DFT results

formula, space group, case, experiment, method, result
fluorite TiO2, Fm-3m, -, "TiO2 (anatase, I41/amd): smallest direct gap 3.5 eV", hybrid DFT (HSE06), calculated least direct gap 3.35 eV
PtSiS, P213, temperature: 300, -, hybrid DFT (HSE06), lattice thermal conductivity along c at 300 K by the Boltzmann equation in HSE06 47.23 W/(m K)
Ca2MgSiTe, P4/nmm, -, -, hybrid DFT (HSE06), calculated band gap 0.5 eV
Sr2CeHfO6, P21/c, temperature: 300, -, Boltzmann equation in r2SCAN, "mean lattice thermal conductivity at 300 K by the Boltzmann equation in r2SCAN 3.19 W/(m K); lattice thermal conductivity in its worst direction at 300 K by the Boltzmann equation in r2SCAN 3.08 W/(m K); ratio of the best direction's lattice thermal conductivity to the worst's at 300 K by the Boltzmann equation in r2SCAN 1.10; mean width of the phonons, as a share of their frequency, in r2SCAN at 300 K 3.4 %; share of the lattice thermal conductivity that is tunnelling between modes at 300 K by the Boltzmann equation in r2SCAN 15.67 %"
GaGe2SbTe6, R3, "temperature: 600, bands: hse06, carriers: holes, doping: 19", -, "AMSET without the carriers' screening of phonons (r2SCAN's bands fitted to HSE06's, with spin-orbit coupling)", share of polar phonons in the pure crystal's scattering of holes at 600 K 84 %; rate at which polar phonons scatter holes in the pure crystal at 600 K 124.6 per ps; conductivity with 10¹⁹ holes per cm³ at 600 K by AMSET 21 S/cm; Seebeck coefficient with 10¹⁹ holes per cm³ at 600 K by AMSET 480 μV/K
CClF3 (21-31) surface, R3m, -, -, r2SCAN+rVV10, surface energy 0.1 J/m²
Sr3ScRhO6, R-3c, -, -, DD-RSH-CAM with spin-orbit coupling, calculated excess of the least direct gap over the band gap by DD-RSH-CAM 0.09 eV
Mg4Ru3OsB16, Pm, -, -, r2SCAN+rVV10, density 5.66 g/cm³; energy above competing phases 46 meV/atom; cohesive energy 5.90 eV/atom; states at Fermi level 0.28 per eV per atom
ZnMnS2, Pna21, -, -, hybrid DFT (HSE06), free path beyond which half of the heat is carried at 300 K by the Boltzmann equation in HSE06 248.9 nm; share of the heat-carrying phonons' scattering that is by four-phonon collisions at 300 K by the Boltzmann equation in HSE06 21.6 %
perovskite GdScO3, -, -, "density 6.638 g/cm³ (perovskite, from unit-cell volume)", DFT (r2SCAN), density 6.65 g/cm³; energy above competing phases -6 meV/atom; cohesive energy 7.10 eV/atom
W2Re2C, P-3m1, -, -, DFT (r2SCAN), shear modulus 150 GPa; Young's modulus 394 GPa
Li2NiIr2Zn, Cm, -, -, DFT (r2SCAN), density 11.22 g/cm³; cohesive energy 4.13 eV/atom; states at Fermi level 0.566 per eV per atom